the gas-phase ion-pair formation e⁻ + Mo(CO)(NH3) → Mo(NH3)⁻ + CO⁺ + e⁻
functional: ωB97M-V//ωB97X-D3(BJ)
remark: not checked against measurements
thermochemical threshold energy at 0 K: 15.08 eV

gaseous MnBr⁺, sextet, cation of: manganese monobromide
functional: ωB97X-D3(BJ)
Hirshfeld charge on the Mn atom: 1.01 e
Hirshfeld charge on the Br atom: -0.01 e
Hirshfeld spin population on the Mn atom: 4.79
Hirshfeld spin population on the Br atom: 0.21

a-SiO$_{2}$ slab with 4.1 surface OH per nm², bis(ethylbenzene)molybdenum adsorbed on a full inhibitor layer of trimethoxy(propyl)silane (bound by Si(nPr)(OMe)3 + H* → SiC5H13O2* + CH4O; 2.8 per nm²), in-plane cell area 1.45 nm²
functional: r²SCAN+rVV10
remark: not checked against measurements; one patch of a glass that a learned potential made; the slab has a lower form
molecular adsorption energy (negative if bound): -0.72 eV

Si(100)-(2×1), with one Cl on each dimer atom, F atom (in CF2; bonded to C; one of 2 alike) of reacted CF2 (inserted into a surface Si-Si bond), coverage 0.85 per nm²
functional: HSE06 ΔSCF on r²SCAN+rVV10 geometries
remark: not checked against measurements; other products may be lower
core-level F 1s binding-energy shift (relative to F bonded to C in gaseous CF2): -4.04 eV

Ia-3 In$_{2}$O$_{3}$ with 9.5×10²⁰ Lu atoms/cm³ occupying 3.12% of the In positions, neutral impurity under periodic boundary conditions, site surrounded by 6 O, site-symmetry group 2, cell held at the undoped r2SCAN lattice, without spin-orbit coupling
functional: LAK on r²SCAN geometries
remark: not checked against measurements; another form is close in energy, and other methods may prefer it
band velocity relative to the undoped band's (corrected for the array's band folding, conduction band, at the level that one electron per dopant would reach): 0.98
spectral weight kept by the unfolded band (conduction band, at the level that one electron per dopant would reach): 98 %
share of the band on Lu (conduction band, at the level that one electron per dopant would reach): 0.6 %
share of the band on the replaced atom before doping (conduction band, at the level that one electron per dopant would reach): 1.7 %

bare ($\bar{1}$11) surface of monoclinic ZrO$_{2}$, surface Zr atom (bonded to 6 O, and to F of the adsorbate; 1.3 Å below the adsorbate-free surface's top heavy atom; one of 2 alike) beside reacted SiF4 (split into F3Si (on O and Zr) and F (on Zr)), coverage 0.75 × 10¹⁴ cm⁻²
functional: PBEsol ΔSCF on r²SCAN+rVV10 geometries
remark: its lab check passed, but had no case like this; its calibration, in a metal, may not carry over; other products may be lower; less sure for a transition metal in a compound
core-level Zr 3d5/2 binding energy (from the vacuum level of the adsorbate-free surface, calibrated to one measured line): 186.55 eV

RuSi (Pm-3m), in tension along [111], other stresses relaxed
functional: DFT-PBEsol
remark: past the first instability in r2SCAN
true tensile stress (at 25% tensile strain): 21.9 GPa
true tensile stress (at 27.5% tensile strain): 22.0 GPa
true tensile stress (at 30% tensile strain): 21.9 GPa
true tensile stress (at 32.5% tensile strain): 21.8 GPa
true tensile stress (at 35% tensile strain): 21.7 GPa
true tensile stress (at 37.5% tensile strain): 21.6 GPa

amorphous form of InGaZnO$_{4}$, O atom (bonded to 2 Ga and 2 Zn; 2.86 Å from the defect) at interstitial H (charge -1; as H on metal; nearest metals Ga at 1.6 Å, Ga at 2.6 Å, In at 2.7 Å, Zn at 2.9 Å and Ga at 3.0 Å)
functional: HSE06 on r²SCAN geometries
remark: such values missed their lab check; a learned potential made the glass; usually not the lowest form at this charge
quadrupole coupling C_Q of ¹⁷O: -4.06 MHz

bulk Ir (Fm-3m), etch reaction Ir(s) + 2 HCl(g) + 2 CO(g) → IrCl2(CO)2(g) + H2(g)
functional: r²SCAN+rVV10
remark: a structure isn't fully relaxed
overall reaction energy per atom removed: -0.45 eV

Mo (Im$\bar{3}$m), solute element Ru at the (110)-oriented free surface, one terrace-adsorbed Ru atom per 8.1 Å of ledge, on an unreconstructed vicinal (5 4 $\bar{1}$) face with ledges along [1$\bar{1}$1] and terraces 11.5 Å across
functional: DFT-PBEsol
remark: converged only to about 0.04 eV
change in the work function from the clean surface's: -0.22 eV

am-HfO$_{2}$ with 6.7 F per nm² of surface, ligand transfer F* + NbCl5 → Cl* + NbFCl4, which hands Cl to a top Hf atom (originally bonded to 5 F and 1 O), 1.19 nm² slab cell
functional: transition-state theory on HSE06-D3(BJ)//r²SCAN+rVV10
remark: r2SCAN+rVV10 missed its lab check on barriers; a higher saddle may lie on the way; a lower path may exist; one patch of a glass that a learned potential made; the barrier may be largely the molecule's release from another site; the products lie above the transition state; the surface is metastable, as it has a lower form
log10 of the rate constant of crossing the barrier in s⁻¹ (from the adsorbed state, 150 °C): 0.5
log10 of the rate constant of crossing the barrier in s⁻¹ (from the adsorbed state, 250 °C): 2.9
log10 of the rate constant of crossing the barrier in s⁻¹ (from the adsorbed state, 350 °C): 4.5

one copper atom incorporated on the silicon sublattice of NiSi at 0.3 Å below the Ni/Si-terminated (111) face, c > a > b cell setting
functional: RPBE on rescaled rev-vdW-DF2 geometries
remark: the same calculation in rev-vdW-DF2 missed its lab check on pure metals
substitution energy (Cu taken from solid Cu, Si returned to solid Si): 0.93 eV
segregation energy (from the like site 4.9 Å deep, negative if this site is favored): -0.20 eV

amorphous In2O3, In atom (neighbours O at 2.05, 2.15, 2.15, 2.16 and 2.33 Å; nearest metal In at 3.16 Å; 2.83 Å from the defect) at an O vacancy (charge +2; the missing O was bonded to 3 In; nearest metals In at 2.5 Å, In at 2.7 Å, In at 2.8 Å, In at 2.9 Å and In at 3.6 Å)
functional: LAK on r²SCAN geometries
remark: such values missed their lab check, which had only other elements; a learned potential made the glass
quadrupole coupling C_Q of ¹¹⁵In: 376 MHz
field-gradient asymmetry η: 0.50

SiF$_{3}$-N(SiH$_{3}$)$_{2}$ + H$_{2}$SO$_{4}$ reaction in water (Si–N bond breaking, silicon nitride cluster model), 3 additional explicit water molecules, 1 M preassociated etchant, associative pathway
functional: ωB97M-V/SMD//B3LYP-D4
remark: this method missed its lab check; the change with temperature is unreliable; ωB97M-V's Si-N barriers are far below those from measured etch rates
Gibbs energy barrier at 80 °C (largest rise from the reactants or any minimum reached first): 62.9 kJ/mol
log10 of the Eyring rate per bond in s⁻¹ (80 °C, 1 mol/L of preassociated etchant): 3.6
Gibbs energy barrier at 160 °C (largest rise from the reactants or any minimum reached first): 79.6 kJ/mol
log10 of the Eyring rate per bond in s⁻¹ (160 °C, 1 mol/L of preassociated etchant): 3.4

amorphous Al2O3 on amorphous In3GaZn2O8, In atom (bonded to 3 O at 2.11 to 2.21 Å and 1 Ga at 2.71 Å; 1.6 Å from the defect's centre; 1.0 Å into the amorphous In3GaZn2O8 from the interface) at an O vacancy (charge 0; 0.1 Å into the amorphous In3GaZn2O8 from the interface) in a stack
functional: PBEsol ΔSCF on HSE06 geometries
remark: atoms' shifts narrowly missed their lab check; one small model of the interface; not converged with the cell's size
core-level In 3d binding-energy shift (relative to the mean line inside the amorphous In3GaZn2O8 without the defect): 0.24 eV
initial-state part of the In 3d shift (relative to the mean line inside the amorphous In3GaZn2O8 without the defect): 0.49 eV
final-state (screening) part of the In 3d shift (relative to the mean line inside the amorphous In3GaZn2O8 without the defect): -0.25 eV

H-covered Ge(001)-2×1, with its top layer of Si, band of the wag of SiH2 bonded to two Ge (2 modes per cell) at the reacting site before the step H* + H* → H2(g) (with both atoms from the first of two neighbouring top atoms that aren't dimerised (SiH-H and SiH-H); each site atom also has an outer H), 2.6 nm² cell
functional: DFT-PBEsol
remark: not checked against measurements; rough, from few k-points
infrared intensity (per cell, summed over both in-plane directions): 2400 km/mol